Computed values

Crystal  Symmetry  System  Method  Remark  Computed minimum direct energy gap [eV]  measured
PbSiC2  P3m1  -  GW (G0W0@PBE)  -  0.946  -
Ca2SeTe  P-6m2  -  DFT-HSE06  -  2.795  -
monoclinic GaAlIn4Se3S3  Cm, No. 8  under 1.5 GPa  DFT-HSE06  -  1.643  -
wurtzite beryllium monosulfide  -  under 20 GPa  GW (G0W0@LDA)  -  6.728  -
tetragonal Ga3AsSb2  I-4m2, No. 119  +1.2% [001] uniaxial strain  DFT-r2SCAN  -  0.224  -
GaAlN2  P3m1  -  HSE06@PBE  -  4.220  -
InScS3  -  2D form  DFT-HSE06  -  2.100  -
Y2ScInN4  C2/m  +2% biaxial strain in the (100) plane  PW91  -  1.510  -
monoclinic ordered MoS1.75Se0.25  Pm, No. 6  -4.5% isotropic strain within the (001) plane  DFT (LDA)  -  0.984  -
filled skutterudite Fe4CeP12  -  -  DFT (LDA)  -  0.526  optical gap = 0.23 eV (filled skutterudite, optical)
Sn2SSe3  Pm  +1.6% uniaxial strain along [001]  DFT-HSE06  doubtful: the k-points may have missed a band edge, or a crossing of bands  1.503  -
monoclinic GaIn4P4As  Cm, No. 8  -  HSE06@PBE  doubtful: the k-mesh, or the interpolation on it, may be too coarse  1.186  -
Al2SbAs  R3m  -  GW (G0W0@PBE)  -  1.214  -
half-Heusler PtHfGe  -  -  DFT-HSE06  -  1.866  -
LaNaOS  P4/nmm  -  DFT-PBEsol  -  3.144  -
tetragonal Ca2BaPAs  P4mm, No. 99  +1.6% isotropic strain within the (100) plane  PBE+D3  -  1.699  -